DFT results

Formula  Space group  Case  Functional  Remark  Result
surface reaction Al(N(CH3)2)3Cl(ads) → Al(N(CH3)2)2Cl(ads) + N(CH3)2(ads) on aluminum-terminated Ni2Al3(10-11)  -  -  optB88-vdW//rev-vdW-DF2  the same calculation in rev-vdW-DF2 missed its lab check  activation barrier from the adsorbed reactant 0.61 eV
step Si(CH3)2(CHCH2)* → Si(CH3)(CHCH2)* + CH3* on the (001) surface of η2-CuAl (b < c < a) with Al/Cu termination  -  -  harmonic transition-state theory on rev-vdW-DF2  this method missed its lab check on barriers; the saddle has no imaginary mode on a rigid slab; the surface itself rearranges  log10 of the forward rate constant in s⁻¹ (200 °C) 1.2; log10 of the forward rate constant in s⁻¹ (300 °C) 3.3; log10 of the forward rate constant in s⁻¹ (400 °C) 4.7; log10 of the backward rate constant in s⁻¹ (300 °C, per site at unit coverages) 4.2
a-Ga-Zn-O (cation ratio Ga:Zn = 1:5)  -  O atom (bonded to 4 Zn; 3.79 Å from the defect) at interstitial H (charge -1; as a hydroxyl; nearest metals Zn at 2.2 Å, Zn at 2.4 Å, Zn at 2.4 Å, Zn at 2.4 Å and Zn at 2.8 Å)  HSE06 on r2SCAN geometries  such values missed their lab check; a learned potential made the glass; it may ionize in a larger cell; metals trap two of the electrons, and in HSE06 such forms are almost never as stable as charge +1; includes a lasting rearrangement of the glass  quadrupole coupling C_Q of ¹⁷O -1.71 MHz
iridium monosilicide (IrSi)  Pnma  vacancy-mediated Ge diffusion, substitutional on the Si site, paired with a Si vacancy, b < a < c setting  optB86b-vdW on r2SCAN geometries  not checked against measurements; activation energies built on it missed their lab check  migration barrier (along [010]) 1.31 eV; upper bound on the migration barrier (in all three dimensions) 1.93 eV; top of the highest hop in which the guest moves (above the lowest guest-vacancy pair) 1.05 eV